First-principles data

MoN (space group P63/mmc), (11-20) surface, 7.1 Å film; LDA; work function: 4.5 eV; vs measured: MoN (phase not stated): work function 5.33 eV (capacitor top electrode material)
CsCl-type MgPd, neutral Mg-on-Pd antisite defect, supercell size: 32 atoms; r²SCAN; mean outward shift of the defect site's first shell of neighbours: 0.105 Å; largest shift of a host atom: 0.105 Å
Ga4SeS3 (space group Cm, no. 8), isolated sheet, thickness 1 layer; r²SCAN+rVV10 (remark: doubtful); electron affinity: 3.6 eV
LiPbOI (space group C2/m), (010) surface, 6.1 Å film; HSE06@PBE; electron affinity: 2.6 eV
cubic BaSnO3, Ni at the Sn position, 1 of 7 replaced; PBEsol; substitution energy: 4.5 eV
Ti5C2N3 (space group C2/m); PET-MAD-S 1.6 (machine-learned potential) (remark: without LO-TO splitting); highest zone-center phonon: 640 cm⁻¹
Cd2SeTe (space group P3m1, no. 156), (11-20) surface plane, film thickness 4.4 Å; HSE06@PBE; ionization energy: 6.2 eV
WMoS4 (space group Pmma), sheet, 3 layers; PBE+D3(BJ); electron affinity: 4.2 eV